DFT results

Ag2RbPS4 (space group I-42m)
functional: r²SCAN+SOC
mean atomic volume: 23.3 Å³/atom